Calculated properties

| Formula | Space group | Case | Functional | Result | lab value |
|---|---|---|---|---|---|
| Nb$_3$TiO$_6$ | P6$_3$22 | - | r²SCAN+U | calculated Kane energy E$_P$ of the lowest direct interband transition 0.94 eV; calculated absorption onset relative to the band gap 0.06 eV; optical birefringence at 589 nm 0.931; refractive index n (λ = 589 nm) 3.73 | - |
| AlTiZr$_4$Si$_2$N | C2/m | - | r²SCAN | shear modulus G 104 GPa; elastic modulus 254 GPa | - |
| Sn$_8$NaRb$_4$TeBr$_3$Cl$_{16}$ | P1 | - | HSEsol | volume per atom 32 Å3/atom | - |
| Sn$_2$TlBr$_5$ | I4/mcm | - | r²SCAN+rVV10 | theoretical density 5.70 g/cm3; ΔE vs. competing phases -17 meV per atom; crystal binding energy relative to isolated atoms 2.97 eV atom⁻¹ | - |
| YI$_3$ | R$\bar{3}$c | - | r²SCAN | theoretical density 4.61 g/cm3; ΔE vs. competing phases 70 meV per atom; crystal binding energy relative to isolated atoms 3.55 eV atom⁻¹ | YI3 (R-3): cohesive energy = 3.46 eV per atom (heats of formation); YI3 (trigonal, R-3): density = 4.62 g/cm³ |
| TlGeS | P-3m1 | - | r²SCAN+rVV10 | shear modulus G 16 GPa; elastic modulus 41 GPa | - |
| NdTiTaO6 | Pc | - | r²SCANh | ΔH$_f$ -3.5 eV atom⁻¹ | - |
| NaCl-type AlP | - | spin-orbit: if heavy | isotropic Eliashberg theory in r²SCAN | superconducting critical temperature T$_c$ from the isotropic Eliashberg equations 10.6 K | - |